Gd4Mo4O11 in Pbam, (120) surface
functional: r2SCAN
remark: may be polar
surface energy γ: 1.8 J/m^2

Co2PtTe6 in #162
functional: PBEsol
average volume per atom: 23 A^3/atom

CdGaSbSe in #160, (11-20) surface, against: Si
functional: HSE06, as a correction to r²SCAN+rVV10
ionization energy (HSE06): 5.15 eV
EA (HSE06): 4.18 eV

SrB4 in #127, (1 1 0) surface
functional: r²SCAN+rVV10
surface energy γ: 2.0 J/m^2

YSb3O9 in P21/m, (20-3) surface
functional: r2SCAN
surface energy γ: 1.4 J/m^2

Ti3SnO8 in #71
functional: HSE06 with spin-orbit coupling where it matters, over all directions
CBM effective mass: 0.95 m₀

Hg4SeS3 in C2
functional: the study of doping limits (r²SCAN+rVV10, against HSE06's band edges)
Fermi-level limit for hole doping, measured upward from the top of the valence band: 0.11 eV
n-type doping limit below the CBM: 0.15 eV

cubic perovskite rubidium germanium iodide
functional: r²SCAN+rVV10
shear elastic modulus: 13 GPa
tensile modulus: 34 GPa

Y6Bi17HfO36 in #1
functional: HSE06
computed energy gap: 0.7 eV

SrCuBi in #194
functional: r²SCAN+rVV10
formation energy: -0.6 eV atom⁻¹

Zr3CoN in #63
functional: r2SCAN
remark: the magnetic order is undecided
largest local moment: 1.13 μ_B
Js: 0.11 T
modulus of the electron spin polarization P(EF): 7 %
energy gain of the FM state over the most stable alternative spin configuration: 3 meV per magnetic atom

Ti5GeSi2 in #63, (0 0 1) surface, slab: large
functional: r2SCAN
fluorine adsorption energy calculated with the r²SCAN functional: -2.746 eV

NiC6ON2H4Cl2 in #13
functional: r²SCAN+rVV10
total magnetic moment per atom: 0.0 μ_B/atom

Sr2YAg5S6 in #12
functional: r2SCAN
formation energy: -1.2 eV atom⁻¹

indium gallium zinc oxide in #63
functional: HSE06
computed smallest direct band-gap energy Eg,dir: 2.82 eV
computed E_gap with SO coupling: 2.74 eV
observed: ZnInGaO4 (R-3m): band gap = 3.5 eV (single crystal)

Zr3Pt4 in R-3, (10-10) surface
functional: r2SCAN
surface energy γ: 1.7 J/m^2

Y3Ga5 in #62
functional: r²SCAN+rVV10
elongation ratio of the Wulff shape: 1.02
Wulff shape flatness: 1.05
fraction of the Wulff shape covered by the predominant {hkl} family: 16 %
⟨γ⟩_Wulff: 1.438 J/m^2
nanoparticle formation energy (size 5 nm): -0.527 eV atom⁻¹
equilibrium morphology sphericity: 0.97

ThCoSi3 in #107, (1 0 0) surface, non-spin-polarized
functional: r2SCAN
E_vac − EF: 3.9 eV

CdHf2N3 in #62
functional: r2SCAN
compression modulus: 222 GPa

InAlO3 in #12
functional: HSE06, of the electrons alone, at long wavelengths
birefringence magnitude: 0.067
refractive index n: 1.813

Ca3Sc(BO3)3 in R-3
functional: r2SCAN
compression modulus: 47 GPa

K2PbBe2F8 in R-3m
functional: r2SCAN
theoretical density: 4.38 g cm⁻³
formation energy with respect to competing phases: -11 meV per atom
cohesive energy: 4.67 eV atom⁻¹
observed: density = 4.29 g/cm³ (palmierite type, X-ray diffraction)

Ga4SnSb2Te in #121
functional: HSE06
computed smallest direct band-gap energy Eg,dir: 0.77 eV

Ca2Rh3P3 in #71
functional: r2SCAN
formation energy: -1.1 eV atom⁻¹